Simulation summary

Within HSE06, cubic HfNaO₆SbSr (F4̄3m, No. 216) is found to have a heat of formation of -2.53 eV per atom. Within the study of doping limits (r2SCAN+rVV10, against HSE06's band edges), trigonal Li₂SrSe₂ (lithium strontium selenide) (P3̄m1, No. 164) is found to have an n-type doping limit below the CBM of -0.06 eV, a Fermi-level limit for hole doping, measured upward from the top of the valence band of 0.44 eV and a lower of the n-type and p-type doping limits of -0.06 eV. In experiments on NiSi2 (Fm-3m), the density is 4.83 g/cm³ (cubic, 298 K). cubic nickel disilicide (Fm3̄m, No. 225) was studied in r²SCAN, where its D_calc equals 4.89 g/cm³, its cohesive energy equals 5.01 eV per atom and its DOS at the Fermi level equals 0.268 per eV per atom. Within r²SCAN, orthorhombic Fe₃GaSi₂ (iron gallium silicide) (P2₁2₁2₁, No. 19) is found to have a B0 of 175 GPa. In the lab, CuSbS2 (Pnma) shows a band gap of 1.5 eV. Within HSE06, chalcostibite copper antimony disulfide is found to have a theoretical bandgap of 1.66 eV. monoclinic C₂H₆O₂Se (C2/c, No. 15) was studied in HSE06, where its theoretical bandgap equals 4.58 eV. Within r²SCAN, orthorhombic CdGaSbTe (Pmn2₁, No. 31) is found to have a D_calc of 5.63 g/cm³, a signed distance to the hull of all other phases (positive above) of 31 meV per atom and a cohesive energy of 2.55 eV per atom. monoclinic BaSr₁₁V₂₄O₇₂ (barium strontium vanadium oxide) (Pm, No. 6) was studied in r²SCAN, where its heat of formation equals -2.82 eV per atom. tetragonal As₂MgO₄ (P4₂/mbc, No. 135) was studied in HSE06, where its theoretical bandgap equals 4.16 eV. Within r²SCAN, the (100) surface of tetragonal Ta₂V₃Si₃ (tantalum vanadium silicide) (I4cm, No. 108) is found to have a surface energy σ of 2.82 J m⁻². Within HSE06, Al10Si2O19 (Pm) is found to have a theoretical bandgap of 5.79 eV. orthorhombic Zn₂Ga₂O₅ (zinc gallium oxide) (Pbca, No. 61) was studied in r²SCAN, where its heat of formation equals -1.75 eV per atom. Nd3BiO6 (Ia-3) was studied in the study of doping limits (r2SCAN, against HSE06's band edges), where its Fermi-level limit for hole doping, measured upward from the top of the valence band equals 0.10 eV and its n-type doping limit below the CBM equals 1.74 eV. Within RPBE, triclinic Cu₃Nb₂O₈ (copper niobium oxide) (P1̄, No. 2) (compare: mixture) is found to have a RPBE equilibrium volume of 13.20 Å³/atom, an energy of formation E_f at the RPBE level of -1.510 eV per atom and a highest RPBE on-site magnetic moment of 0.59 Bohr magnetons. rhombohedral BrHg₂₄Mg₈Te₃₂ (R3m, No. 160) (spin-restricted) was studied in r2SCAN+rVV10, where its heat of formation equals -0.34 eV per atom. Within HSE06, as a correction to r2SCAN+rVV10, a (112̄0)-oriented rhombohedral ordered Cd₀.₅Zn₀.₅Se₀.₅S₀.₅ surface (R3m, No. 160) is found to have a HSE06 ionisation potential (IP) of 5.91 eV and a hybrid-functional (HSE06) electron affinity at the most stable facet of 4.20 eV. thortveitite-type scandium pyrogermanate was studied in HSE06, where its theoretical bandgap equals 6.36 eV. rhombohedral magnesium hafnate (R3c, No. 161) was studied in G0W0 with spin-orbit coupling, where its theoretical bandgap equals 7.65 eV. Within PBEsol, monoclinic PbMg₇Hg₈O₁₆ (lead magnesium mercury oxide) (C2/m, No. 12) is found to have a net magnetization of 0.00 μB/atom. Within r2SCAN+rVV10, a (121)-oriented tetragonal Cr-Au compound CrAu₄ surface (I4/m, No. 87) is found to have a surface energy σ of 1.34 J m⁻². Within r²SCAN, monoclinic K₂Ti₃O₇ (potassium titanium oxide) (P2₁/m, No. 11) is found to have a net magnetization of 0.00 μB/atom. a (101̄)-oriented monoclinic KP₂SbSe₆ surface (P2₁, No. 4) was studied in r2SCAN+rVV10, where its ionization energy equals 5.80 eV. Within r2SCAN+rVV10, a (011̄5)-oriented rhombohedral AsSc₃Te₂ surface (R3̄m, No. 166) is found to have a work function Φ of 2.99 eV. Within r2SCAN+rVV10, the (110) surface of KCuO (I4/mmm) is found to have a surface energy σ of 0.37 J m⁻².